Simulation summary

clean NiAl(110) slab, Cl atom (bonded to W, and to Al of the surface; Cl-W 2.72 Å, Cl-surface Al 2.27 Å) of intact adsorbed WOCl4, areal coverage of 1.08 per square nanometer by r²SCAN+rVV10 (remark: partly dissociated, with a bond stretched by over 18%) -> height above the adsorbate-free surface's top heavy atom 2.4 Å